DFT results

PBEsol predicts that Y3Ag2Ga in P4/mmm has a density of states within about 0.2 eV of the Fermi level of 0.664 states/eV per atom, a shear modulus (Hill average) of 32.30 GPa, a Young's modulus (Hill average) of 84.67 GPa, an elastic constant C11 of 103.2 GPa, an elastic constant C12 of 57.25 GPa and an elastic constant C13 of 61.00 GPa.

HSE06 gives Ti2Ir in I4/mcm (on the lattice of Zr2Ir) a density of states within about 0.2 eV of the Fermi level of 0.862 states/eV per atom.

WC predicts that YSc₂GaC in P4/mmm, no. 123 has a density of states within about 0.2 eV of the Fermi level of 0.263 states/eV per atom.

PBEsol predicts that shandite-type Ni₃In₂Se₂ (-1.5% biaxial strain in the (11-20) plane) has a density of states within about 0.2 eV of the Fermi level of 0.523 states/eV per atom, an energy relative to the unstrained cell of 3.468 meV/atom and a mean in-plane stress, positive in tension of -2.277 GPa.

r2SCAN-L gives In5N4P in R3m a density of states within about 0.2 eV of the Fermi level of 0.068 states/eV per atom.

When unstrained Mn3Ge (D0_22, I4/mmm) is measured, the ordered moment is 3.3 μB (for Mn, 298 K, composition Mn3.4Ge, site I, alternative solution). PBEsol gives Mn₃Ge in I4/mmm, no. 139 (-1% biaxial strain in the (100) plane) (remark: not the ground state) a density of states within about 0.2 eV of the Fermi level of 0.751 states/eV per atom, a mean Fermi velocity of 2.656 10⁵ m/s, a spin polarisation near the Fermi level of -9.12 %, a largest spin moment on one atom of 1.730 μB, an energy relative to the unstrained cell of 1.954 meV/atom and a mean in-plane stress, positive in tension of -2.844 GPa.

WC gives LuTiN₂ in R-3m, no. 166 (on the lattice of YTiN2) a density of states within about 0.2 eV of the Fermi level of 0.368 states/eV per atom and a mean Fermi velocity of 5.260 10⁵ m/s.

optB86b-vdW gives TiNiCuAl in F-43m, no. 216 (+1% biaxial strain in the (001) plane) a density of states within about 0.2 eV of the Fermi level of 0.523 states/eV per atom, a mean Fermi velocity of 3.084 10⁵ m/s, an energy relative to the unstrained cell of 1.215 meV/atom and a mean in-plane stress, positive in tension of 1.525 GPa.